Computed values

| Compound | System | Theory | Remark | Result |
|---|---|---|---|---|
| Sr and Sn co-doped wurtzite AlN (8.33% and 8.33% of cation sites, respectively) | fully relaxed, single Al40Sr4Sn4N48 SQS, single domain | r2SCAN+rVV10 | not checked against measurements | piezoelectric constant e33 1.32 C/m²; piezoelectric constant e31 -0.54 C/m²; piezoelectric constant e15 -0.41 C/m²; piezoelectric constant e31,f of a clamped film -0.99 C/m² |
| ZrO2 (polar orthorhombic, No. 29) doped with Ga on 6.25% of cation sites and F on 3.12% of anion sites | fully relaxed (zero stress), one Zr30Ga2O62F2 SQS realization, single ferroelectric domain, Voigt axes 1 ∥ long lattice vector and 3 ∥ P counted from fluorite | PBEsol | not checked against measurements | piezoelectric constant e33 -1.60 C/m²; piezoelectric constant e31 -1.98 C/m²; piezoelectric constant e32 -1.84 C/m²; piezoelectric constant e15 -0.43 C/m²; piezoelectric constant e24 0.83 C/m² |
| wurtzite AlN with Ti on 8.33% of the cation sites and C on 8.33% of the anion sites | stress-free, one quasi-random Al44Ti4C4N44 cell, single domain | HSE06 | not checked against measurements | piezoelectric constant e33 1.79 C/m²; piezoelectric constant e31 -0.60 C/m²; piezoelectric constant e15 -0.25 C/m²; piezoelectric constant e31,f of a clamped film -1.25 C/m² |
| polar Pca2₁ ZrO2 containing Bi on 6.25% of cation sites together with compensating O-site vacancies on 1.56% of O sites | fully relaxed (zero stress), one Zr30Bi2O63 SQS realization, single ferroelectric domain, Voigt axes 1 ∥ long lattice vector and 3 ∥ P counted from fluorite | HSE06 | not checked against measurements | piezoelectric constant e33 -1.31 C/m²; piezoelectric constant e31 -2.15 C/m²; piezoelectric constant e32 -1.83 C/m²; piezoelectric constant e15 -0.40 C/m²; piezoelectric constant e24 0.58 C/m² |
| Hf0.5Zr0.5O2 (Pca2₁) | one Hf16Zr16O64 quasi-random supercell as a single-domain (001) film, equibiaxial strain of +1%, Voigt axes set with 1 on the long axis and 3 on the polarization vector counted from the fluorite structure | PBEsol | not checked against measurements | piezoelectric constant e33 -1.75 C/m²; piezoelectric constant e31 -2.08 C/m²; piezoelectric constant e32 -1.69 C/m²; piezoelectric constant e15 -0.38 C/m²; piezoelectric constant e24 0.65 C/m² |
| wurtzite ZnO doped with Ga (8.33% of cation sites), charge-compensated by cation vacancies (4.17% of cation sites) | fully relaxed, single Zn42Ga4O48 SQS, single domain | PBEsol | not checked against measurements; the gap is narrow, which makes responses unsure | piezoelectric constant e33 1.23 C/m²; piezoelectric constant e31 -0.62 C/m²; piezoelectric constant e15 -0.46 C/m²; piezoelectric constant e31,f of a clamped film -1.22 C/m² |
| polar Pca2₁ Hf0.5Zr0.5O2 containing Gd on 12.5% of cation sites together with compensating O-site vacancies on 3.12% of O sites | fully relaxed (zero stress), one Hf14Zr14Gd4O62 SQS realization, single ferroelectric domain, Voigt axes 1 ∥ long lattice vector and 3 ∥ P counted from fluorite | LDA | not checked against measurements | piezoelectric constant e33 -0.92 C/m²; piezoelectric constant e31 0.27 C/m²; piezoelectric constant e32 -1.09 C/m²; piezoelectric constant e15 0.28 C/m²; piezoelectric constant e24 0.90 C/m² |
| wurtzite AlN with Mg on 4.17% of the cation sites and Si on 4.17% of the cation sites | stress-free, one quasi-random Al44Mg2Si2N48 cell, single domain | LDA | not checked against measurements | piezoelectric constant e33 1.63 C/m²; piezoelectric constant e31 -0.66 C/m²; piezoelectric constant e15 -0.36 C/m²; piezoelectric constant e31,f of a clamped film -1.16 C/m² |
| Ca and Zr co-doped wurtzite GaN (8.33% and 8.33% of cation sites, respectively) | (0001) film, εxx = εyy = -2%, single SQS cell (Ga40Ca4Zr4N48), single ferroelectric domain | r2SCAN | not checked against measurements | piezoelectric constant e33 0.69 C/m²; piezoelectric constant e31 -0.59 C/m²; piezoelectric constant e15 -0.43 C/m²; piezoelectric constant e31,f of a clamped film -0.83 C/m² |
| wurtzite GaN with Mg on 16.7% of the cation sites and Hf on 16.7% of the cation sites | stress-free, one quasi-random Ga32Mg8Hf8N48 cell, single domain | HSE06 | not checked against measurements | piezoelectric constant e33 1.63 C/m²; piezoelectric constant e31 -0.49 C/m²; piezoelectric constant e15 -0.26 C/m²; piezoelectric constant e31,f of a clamped film -1.20 C/m² |
| ZrO2 (polar orthorhombic, No. 29) doped with Ga on 3.12% of cation sites and F on 1.56% of anion sites | fully relaxed (zero stress), one Zr31GaO63F SQS realization, single ferroelectric domain, Voigt axes 1 ∥ long lattice vector and 3 ∥ P counted from fluorite | r2SCAN+rVV10 | not checked against measurements | piezoelectric constant e33 -1.71 C/m²; piezoelectric constant e31 -1.91 C/m²; piezoelectric constant e32 -1.96 C/m²; piezoelectric constant e15 -0.33 C/m²; piezoelectric constant e24 0.74 C/m² |
| ZrO2 (Pca2₁) | single-domain (111) epitaxial film at -2% in-plane biaxial strain, 1 ∥ long axis, 3 ∥ polarization defined relative to the fluorite phase | PBEsol | not checked against measurements | piezoelectric constant e33 -2.08 C/m²; piezoelectric constant e31 -1.20 C/m²; piezoelectric constant e32 -1.96 C/m²; piezoelectric constant e15 -0.18 C/m²; piezoelectric constant e24 0.80 C/m² |
| wurtzite AlN with La on 8.33% of the cation sites, with the dopants filling adjacent basal planes in turn | stress-free, Al44La4N48 cell, single domain | r2SCAN+rVV10 | not checked against measurements | piezoelectric constant e33 1.60 C/m²; piezoelectric constant e31 -0.54 C/m²; piezoelectric constant e15 -0.49 C/m²; piezoelectric constant e31,f of a clamped film -1.07 C/m² |
| Y,Sc-codoped polar orthorhombic (Pca2_1) Hf0.5Zr0.5O2 with Y on 3.12% and Sc on 3.12% of the cation sites and compensating vacancies on 1.56% of the O sites | fully relaxed (zero stress), one Hf15Zr15YScO63 SQS realization, single ferroelectric domain, Voigt axes 1 ∥ long lattice vector and 3 ∥ P counted from fluorite | r2SCAN | not checked against measurements | piezoelectric constant e33 -1.19 C/m²; piezoelectric constant e31 -1.56 C/m²; piezoelectric constant e32 -1.46 C/m²; piezoelectric constant e15 -0.24 C/m²; piezoelectric constant e24 0.67 C/m² |
| polar Pca2₁ HfO2 containing Ca on 3.12% of cation sites together with compensating O-site vacancies on 1.56% of O sites | fully relaxed (zero stress), one Hf31CaO63 SQS realization, single ferroelectric domain, Voigt axes 1 ∥ long lattice vector and 3 ∥ P counted from fluorite | PBEsol | not checked against measurements | piezoelectric constant e33 -1.22 C/m²; piezoelectric constant e31 -1.33 C/m²; piezoelectric constant e32 -1.38 C/m²; piezoelectric constant e15 -0.20 C/m²; piezoelectric constant e24 0.62 C/m² |
| HfO2:Ti (Pca2₁, Ti on 18.8% of cation sites) | fully relaxed (zero stress), one Hf26Ti6O64 SQS realization, single ferroelectric domain, Voigt axes 1 ∥ long lattice vector and 3 ∥ P counted from fluorite | HSE06 | not checked against measurements; functionals disagree widely | piezoelectric constant e33 -2.87 C/m² |
| Mg and Ta co-doped wurtzite AlN (16.7% and 8.33% of cation sites, respectively) | fully relaxed, single Al36Mg8Ta4N48 SQS, single domain | HSE06 | not checked against measurements | piezoelectric constant e33 1.81 C/m²; piezoelectric constant e31 -0.56 C/m²; piezoelectric constant e15 -0.27 C/m²; piezoelectric constant e31,f of a clamped film -1.28 C/m² |
| polar orthorhombic (Pca21) Hf0.5Zr0.5O2 with Y on 12.5% of the cation sites and compensating vacancies on 3.12% of the O sites | stress-free, one quasi-random Hf14Zr14Y4O62 cell, single domain, axis 1 the long one and 3 along the polarization as counted from fluorite | PBEsol | not checked against measurements; functionals disagree widely | piezoelectric constant e33 -0.59 C/m² |
| polar Pca2₁ ZrO2 containing Mg on 3.12% of cation sites together with compensating O-site vacancies on 1.56% of O sites | one Zr31MgO63 quasi-random supercell as a single-domain (111) film, equibiaxial strain of +2%, Voigt axes set with 1 on the long axis and 3 on the polarization vector counted from the fluorite structure | r2SCAN+rVV10 | not checked against measurements | piezoelectric constant e33 -1.28 C/m²; piezoelectric constant e31 -2.11 C/m²; piezoelectric constant e32 -1.98 C/m²; piezoelectric constant e15 -0.31 C/m²; piezoelectric constant e24 0.81 C/m² |
| La-doped wurtzite Al0.83Sc0.17N with La on 4.17% of cation sites | fully relaxed, single Al38Sc8La2N48 SQS, single domain | PBEsol | not checked against measurements | piezoelectric constant e33 1.92 C/m²; piezoelectric constant e31 -0.68 C/m²; piezoelectric constant e15 -0.40 C/m²; piezoelectric constant e31,f of a clamped film -1.57 C/m² |
| Sc-doped wurtzite GaN with Sc on 50% of cation sites | (0001) film, εxx = εyy = -2%, single SQS cell (Ga24Sc24N48), single ferroelectric domain | PBEsol | not checked against measurements | piezoelectric constant e33 1.75 C/m²; piezoelectric constant e31 -0.63 C/m²; piezoelectric constant e15 -0.30 C/m²; piezoelectric constant e31,f of a clamped film -1.81 C/m² |
| Sc-doped wurtzite GaN with Sc on 8.33% of cation sites | fully relaxed, single Ga44Sc4N48 SQS, single domain | r2SCAN | not checked against measurements | piezoelectric constant e33 0.92 C/m²; piezoelectric constant e31 -0.44 C/m²; piezoelectric constant e15 -0.27 C/m²; piezoelectric constant e31,f of a clamped film -0.71 C/m² |
| wurtzite Al0.75Sc0.25N doped with Zr (6.25% of cation sites), charge-compensated by cation vacancies (2.08% of cation sites) | (0001) film, εxx = εyy = +1%, single SQS cell (Al32Sc12Zr3N48), single ferroelectric domain | LDA | not checked against measurements | piezoelectric constant e33 3.39 C/m²; piezoelectric constant e31 -0.75 C/m²; piezoelectric constant e15 -0.17 C/m²; piezoelectric constant e31,f of a clamped film -3.35 C/m² |
| polar Pca2₁ ZrO2 containing Ba on 9.38% of cation sites together with compensating O-site vacancies on 4.69% of O sites | fully relaxed (zero stress), one Zr29Ba3O61 SQS realization, single ferroelectric domain, Voigt axes 1 ∥ long lattice vector and 3 ∥ P counted from fluorite | LDA | not checked against measurements; the polar phase is strongly distorted | piezoelectric constant e33 -0.99 C/m²; piezoelectric constant e31 0.63 C/m²; piezoelectric constant e32 -1.05 C/m²; piezoelectric constant e15 0.39 C/m²; piezoelectric constant e24 0.38 C/m² |